[HSE] zincblende InAs, In-site Ta: nearest-neighbour Ta–As distance, charge state +2 = 2.49 Å, Δr(Ta) from the lattice site, q = +2 = 0.06 Å
[r2SCAN+rVV10] In3AlAs4 (P-43m, No. 215), Ta interstitial, chemically ordered alloy: nearest-neighbour Ta–As distance, charge state +5 = 2.49 Å, nearest-neighbour Ta–As distance, charge state +4 = 2.53 Å, nearest-neighbour Ta–As distance, charge state +3 = 2.55 Å, nearest-neighbour Ta–Al distance, charge state +1 = 2.79 Å
[r2SCAN+rVV10] monoclinic As2Te3, As-site Ta, at the 4i position with 6 Te nearest neighbours at 2.87 Å on average (remark: this charge state isn't settled): nearest-neighbour Ta–As distance, charge state -2 = 2.47 Å, Δr(Ta) from the lattice site, q = -2 = 0.56 Å